{"formula": "Ba₂NH", "sg": "P3̄m1, #164", "case": "C_{N} center, sublattice concentration 1/9", "xc": "r2SCAN", "remark": "doubtful: two programs disagree under PBEsol", "largest spin moment on one atom [μB]": 0.338}
{"formula": "Rb2LiVS4", "sg": "Fddd", "case": "Ti substituting for V, 1 in 4", "xc": "r2SCAN", "largest spin moment on one atom [μB]": 0.156}